Compound; System; Method; Isotropic ¹⁷O hyperfine constant A_iso [MHz]; Anisotropic ¹⁷O hyperfine coupling constant b (A∥ = a + 2b) [MHz]; Oxygen-17 quadrupole coupling constant (QCC) [MHz]; η; Spin density integrated over the atom's Voronoi cell [electrons]; Integrated s spin density inside the atomic PAW sphere [electrons]
baddeleyite-type HfO2; Ag interstitial defect (Ag_i), charge +2, spin 1/2, about Ci symmetry, nucleus: O with 1 Ag at 2.07 Å and 3 Hf at 2.17 to 2.20 Å, 2.07 Å from the atom with the most spin, mean of 2 alike; DFT-HSE06; -39.2; -25.5; -4.30; 0.66; 0.146; 0.006